Calculated properties

Formula	Symmetry	Theory	Distance to the next valence band [eV]
C4H12Cl3CuN2	C2/c	r2SCAN+rVV10	0.00